Simulation summary

amorphous oxide with a metal composition of In:Ga:Zn = 1:3:6, O atom (bonded to 1 Ga and 3 Zn; 3.79 Å from the defect) at interstitial H (charge -1; as a hydroxyl; nearest metals Ga at 2.4 Å, Zn at 2.6 Å, In at 2.7 Å, In at 2.7 Å and Zn at 3.0 Å)
functional: LAK on r²SCAN geometries
remark: such values missed their lab check; a learned potential made the glass; metals trap two of the electrons, and in HSE06 such forms are almost never as stable as charge +1
C_Q(¹⁷O): -2.59 MHz

indium zinc oxide (amorphous, 1 In per 1 Zn), O atom (bonded to 4 In; 3.83 Å from the defect) at an O vacancy (charge 0; the missing O was bonded to 3 In and 1 Zn; nearest metals Zn at 1.9 Å, In at 2.1 Å, In at 2.2 Å, In at 2.7 Å and Zn at 3.3 Å)
functional: LAK on r²SCAN geometries
remark: such values missed their lab check; a learned potential made the glass; the structure isn't a minimum in HSE06; it may ionize in a larger cell
C_Q(¹⁷O): -1.71 MHz

melt-quenched amorphous InGaZnO$_{4}$ (quench rate 270 K/ps), O atom (bonded to 2 In and 2 Zn at 1.90 to 2.28 Å) (the higher in coupling of 2 such), defect-free, quenched sample 6
functional: r²SCAN with semicore states
remark: such values missed their lab check; a learned potential made the glass
C_Q(¹⁷O): 1.32 MHz

amorphous oxide with a metal composition of In:Ga:Zn = 1:1:2, O atom (bonded to 1 In and 2 Zn at 1.89 to 2.03 Å), defect-free, quenched sample 5
functional: r²SCAN with semicore states
remark: such values missed their lab check; a learned potential made the glass
C_Q(¹⁷O): 4.43 MHz

amorphous oxide with a metal composition of In:Ga:Zn = 3:1:2, O atom (bonded to 1 In and 2 Ga; 2.74 Å from the defect) at an O vacancy (charge 0; the missing O was bonded to 2 In, 1 Ga and 1 Zn; nearest metals In at 1.5 Å, In at 1.7 Å, Ga at 2.3 Å, Zn at 2.9 Å and Ga at 3.4 Å)
functional: r2SCAN meta-GGA
remark: such values missed their lab check; a learned potential made the glass; includes a lasting rearrangement of the glass
C_Q(¹⁷O): 5.55 MHz
EFG tensor asymmetry: 0.61

amorphous oxide with a metal composition of In:Ga:Zn = 4:2:3, O atom (bonded to 2 In and 2 Zn at 1.93 to 2.38 Å), defect-free, quenched sample 1
functional: r2SCAN meta-GGA
remark: such values missed their lab check; a learned potential made the glass
C_Q(¹⁷O): 2.12 MHz
EFG tensor asymmetry: 0.46

amorphous oxide with a metal composition of In:Ga:Zn = 2:1:1, O atom (bonded to 2 In and 1 Ga; 2.73 Å from the defect) at interstitial H (charge -1; as H on metal; nearest metals Ga at 1.6 Å, In at 2.1 Å, Ga at 2.9 Å, Ga at 3.3 Å and Ga at 3.7 Å)
functional: r2SCAN meta-GGA
remark: such values missed their lab check; a learned potential made the glass; usually not the lowest form at this charge; includes a lasting rearrangement of the glass
C_Q(¹⁷O): 5.27 MHz
EFG tensor asymmetry: 0.47

amorphous oxide with a metal composition of In:Ga:Zn = 4:1:1, O atom (bonded to 3 In and 1 Zn; 2.51 Å from the defect) at interstitial H (charge +1; as a hydroxyl; nearest metals In at 2.3 Å, In at 2.6 Å, Zn at 2.6 Å, In at 2.6 Å and In at 2.8 Å)
functional: LAK on r²SCAN geometries
remark: such values missed their lab check; a learned potential made the glass
C_Q(¹⁷O): 2.18 MHz

gallium zinc oxide (amorphous, 1 Ga per 1 Zn), O atom (bonded to 1 Ga and 3 Zn; 3.18 Å from the defect) at an O vacancy holding two H (charge +2; as one H on metal and a hydroxyl; the missing O was bonded to 2 Ga and 1 Zn; nearest metals Ga at 1.7 Å, Ga at 2.1 Å, Zn at 2.2 Å, Zn at 3.3 Å and Zn at 3.5 Å)
functional: LAK on r²SCAN geometries
remark: such values missed their lab check; a learned potential made the glass
C_Q(¹⁷O): 3.10 MHz

amorphous oxide with a metal composition of In:Ga:Zn = 2:1:2, O atom (bonded to 2 Ga and 1 Zn; 2.58 Å from the defect) at interstitial H (charge -1; as H on metal; nearest metals Ga at 1.6 Å, Ga at 2.1 Å, Zn at 2.9 Å, Ga at 3.2 Å and Ga at 3.2 Å)
functional: LAK on r²SCAN geometries
remark: such values missed their lab check; a learned potential made the glass; usually not the lowest form at this charge
C_Q(¹⁷O): 4.37 MHz